Computed values

ωB97X-D3(BJ) run on gas-phase ligand exchange between MoHCl3 and BH3 to form MoH2Cl2 and BH2Cl finished: Mo-H bond length in the first product (bond formed by the reaction) = 1.67 Å, Mayer's bond order for the new molybdenum-hydrogen bond in the first-listed product = 0.98, Hirshfeld partial charge on the Mo atom of the first product = 0.56 e
ωB97X-D3(BJ) run on gas-phase ligand exchange between MoH2Cl3 and SiH4 to form MoH3Cl2 and SiH3Cl finished: Mo-H bond length in the first product (bond formed by the reaction) = 1.65 Å, Mayer's bond order for the new molybdenum-hydrogen bond in the first-listed product = 0.95, Hirshfeld partial charge on the Mo atom of the first product = 0.53 e, Si-Cl distance (new bond, second product) = 2.05 Å, Mayer bond order of the new Si-Cl bond in the second product = 1.13, Hirshfeld charge on Si in the second product = 0.34 e